crystal & symmetry & case & theory & remark & result \\
\hline
CuIr$_{3}$Sr$_{2}$ & R$\bar{3}$m & - & DFT-PBEsol & - & ρ 12.34 g/cm^3; mean nearest-neighbour distance 2.835 Å; unit-cell parameter a 5.379 Å; lattice constant c 13.13 Å; Cu-site bond length averaged over the 6 nearest neighbours 2.684 Å \\
VNa$_{3}$H$_{6}$ & R$\bar{3}$ & at the lattice parameters of Na$_{3}$CrH$_{6}$ & PBEsol+SOC & - & magnetic moment per atom 0.20 μB/atom \\
Y3PdCd2 & P4/mmm & - & DFT-PBEsol & - & softest optical mode frequency at q = 0 (negative if unstable) 62.24 1/cm \\
Co$_{6}$NbTi & P4/mmm & - & SevenNet-0 (machine-learned potential) & - & volume 11.8 Å³ per atom \\
AgLi$_{3}$Cl$_{4}$ & I$\bar{4}$2m & - & SevenNet-0 (machine-learned potential) & - & enthalpy of formation -1.55 eV per atom \\
Cs2KRbCa4Sb4 & I4mm & -1% uniaxial strain along [100] & hybrid DFT (HSE06) & - & computed direct gap E$_{g}$,dir 2.245 eV \\
CaMgIn & P4/nmm & - & MS-PBEl & - & computed E$_{gap}$ 0.00 eV \\
PtZr$_{2}$Si$_{2}$ & P4/mbm & - & DFT-PBEsol & without LO-TO splitting & ω$_{max}$(Γ) 448 1/cm \\
AlMgBa$_{2}$BO$_{6}$ & R3m & - & SevenNet-l3i5+D3(BJ) (machine-learned potential) & - & maximum phonon frequency at Γ (simulation cell) 1094 1/cm \\
Al$_{5}$In$_{2}$P$_{3}$As$_{4}$ & R3m & at the lattice parameters of In$_{2}$Ga$_{5}$P$_{3}$As$_{4}$ & hybrid DFT (HSE06) & - & computed direct gap E$_{g}$,dir 2.299 eV \\
ZnPd$_{2}$TiLa & I$\bar{4}$m2 & - & hybrid DFT (HSE06) & - & volume 19.9 Å³ per atom \\
Hg2Zn4S5Se & R3m & - & hybrid DFT (HSE06) & - & computed direct gap E$_{g}$,dir 1.541 eV \\